DFT results

According to r2SCAN+SOC, ZrPdCu in I4mm has a density of states within about 0.2 eV of the Fermi level of 0.437 states/eV per atom and a mean Fermi velocity of 4.667 10⁵ m/s.
At the HSE06 level, Li2RhIn in F-43m shows a density of states within about 0.2 eV of the Fermi level of 0.300 states/eV per atom and a mean Fermi velocity of 8.983 10⁵ m/s.
According to HSE06, C16 Zr2Ni (uniaxial strain ε = +1.5% along [110]) has a density of states within about 0.2 eV of the Fermi level of 0.651 states/eV per atom, an energy relative to the unstrained cell of 0.370 meV/atom and a uniaxial stress, positive in tension of 0.290 GPa.
At the SCAN level, ordered NbZr0.5Ti0.5N2 in P3m1 (with the lattice vectors of Hf2ZrTiN4) shows a density of states within about 0.2 eV of the Fermi level of 0.286 states/eV per atom.
At the r2SCAN-L level, Ni6Zn2N in Fm-3m shows a density of states within about 0.2 eV of the Fermi level of 0.671 states/eV per atom.
At the HSEsol level, ZrTa2VSi2 in Cm shows a density of states within about 0.2 eV of the Fermi level of 0.548 states/eV per atom.
At the HSE06 level, La2AuGe in Amm2 (on the lattice of La2RhGe) shows a density of states within about 0.2 eV of the Fermi level of 0.569 states/eV per atom and a mean Fermi velocity of 4.018 10⁵ m/s.
At the optB86b-vdW level, Y3InS in Pm-3m shows a density of states within about 0.2 eV of the Fermi level of 0.489 states/eV per atom.
According to LDA, GaB4N4Sb in Imm2 has a density of states within about 0.2 eV of the Fermi level of 0.124 states/eV per atom.
At the GFN1-xTB (tight binding) level, Si2CGe in Fmm2 (uniaxial strain ε = -2.4% along [001]) shows a density of states within about 0.2 eV of the Fermi level of 0.080 states/eV per atom, an energy relative to the unstrained cell of 4.015 meV/atom and a uniaxial stress, positive in tension of -2.985 GPa.
At the r²SCAN level, CaRu2Al3 in P4/mmm shows a density of states within about 0.2 eV of the Fermi level of 0.480 states/eV per atom.
According to WC, NbAlCo4 in F-43m has a density of states within about 0.2 eV of the Fermi level of 1.228 states/eV per atom and a largest spin moment on one atom of 0.001 μB.
At the LDA level, TiMo2V in F-43m shows a density of states within about 0.2 eV of the Fermi level of 1.305 states/eV per atom, a mean Fermi velocity of 4.333 10⁵ m/s, a Drude plasma energy (mean over directions) of 7.244 eV and a resistivity times mean free path, ρλ (mean over directions) of 4.871 10⁻¹⁶ Ω m².
At the optB88-vdW level, PtPd3 in P-6m2 (with the lattice vectors of PtAu3) shows a density of states within about 0.2 eV of the Fermi level of 2.626 states/eV per atom and a mean Fermi velocity of 2.085 10⁵ m/s.
At the r²SCAN level, VRuPdAu in Pmmm (remark: doubtful) shows a density of states within about 0.2 eV of the Fermi level of 0.787 states/eV per atom, a mean Fermi velocity of 3.121 10⁵ m/s, a spin polarisation near the Fermi level of 72.76 % and a largest spin moment on one atom of 1.758 μB.
At the PBEsol level, ScTa3Ag4 in I4mm shows a density of states within about 0.2 eV of the Fermi level of 0.601 states/eV per atom.
At the LDA level, TaPd2 in Immm (-2.25% biaxial strain in the (100) plane) shows a density of states within about 0.2 eV of the Fermi level of 0.551 states/eV per atom, a mean Fermi velocity of 5.157 10⁵ m/s, an energy relative to the unstrained cell of 18.11 meV/atom and a mean in-plane stress, positive in tension of -8.356 GPa.
At the optB86b-vdW level, Sc2MoC2 in C2/c shows a density of states within about 0.2 eV of the Fermi level of 0.547 states/eV per atom.
At the HSE06 level, Mg2Ge in P-62m shows a density of states within about 0.2 eV of the Fermi level of 0.171 states/eV per atom.
According to LDA, NbCu2Al3 in P4/mmm (with the lattice vectors of NbPd2Al3) has a density of states within about 0.2 eV of the Fermi level of 0.418 states/eV per atom.
According to LAK, Cu3S2Se in R3m has a density of states within about 0.2 eV of the Fermi level of 0.797 states/eV per atom.
At the N12 level, V2In in I4/mmm shows a density of states within about 0.2 eV of the Fermi level of 0.732 states/eV per atom and a mean Fermi velocity of 3.376 10⁵ m/s.
According to r²SCAN, ordered Hf0.5Zr0.5NbGe in I4mm has a density of states within about 0.2 eV of the Fermi level of 0.477 states/eV per atom.
According to HSEsol, Hf2WNi in P4/mmm (with the lattice vectors of Ti2WNi) has a density of states within about 0.2 eV of the Fermi level of 0.595 states/eV per atom and a mean Fermi velocity of 4.733 10⁵ m/s.
At the PBEsol level, gamma-MoC in P-6m2 (+2% biaxial strain in the (0001) plane) shows a density of states within about 0.2 eV of the Fermi level of 0.223 states/eV per atom, a mean Fermi velocity of 5.619 10⁵ m/s, an energy relative to the unstrained cell of 19.29 meV/atom and a mean in-plane stress, positive in tension of 14.76 GPa.
According to BLYP, AuPt2Zn in I-4m2 has a density of states within about 0.2 eV of the Fermi level of 0.549 states/eV per atom and a mean Fermi velocity of 4.590 10⁵ m/s.
According to BEEF-vdW, Ta2Ti3CN4 in P-6m2 has a density of states within about 0.2 eV of the Fermi level of 0.850 states/eV per atom and a largest spin moment on one atom of 0.000 μB.
According to PBEsol+SOC, La2TiTe in R-3m (remark: not the ground state) has a density of states within about 0.2 eV of the Fermi level of 1.570 states/eV per atom, a largest spin moment on one atom of 1.250 μB and a largest orbital moment on one atom, in size of 0.033 μB.
According to r2SCAN+SOC, Nb4CN in I-4m2 has a density of states within about 0.2 eV of the Fermi level of 0.736 states/eV per atom.
According to LDA, Pd2CoNi in C2/m has a density of states within about 0.2 eV of the Fermi level of 1.280 states/eV per atom, a mean Fermi velocity of 2.558 10⁵ m/s, a spin polarisation near the Fermi level of -72.44 % and a largest spin moment on one atom of 1.915 μB.
According to HSEsol, Hf3TiCN2 in I4mm has a density of states within about 0.2 eV of the Fermi level of 0.367 states/eV per atom.
According to PBEsol, HfPtAg in I4mm has a density of states within about 0.2 eV of the Fermi level of 0.344 states/eV per atom, a mean Fermi velocity of 5.677 10⁵ m/s, a shear modulus (Hill average) of 65.88 GPa, a Young's modulus (Hill average) of 175.3 GPa, an elastic constant C11 of 223.9 GPa and an elastic constant C12 of 177.6 GPa.